DFT results

At the DFT (LDA) level, orthorhombic Bi2ZnB2O7 in Pba2 shows a static dielectric constant of 19.1. Experimentally, it has a static permittivity of 18.5 (orthorhombic, single crystal, 298 K, component eps22, constant stress).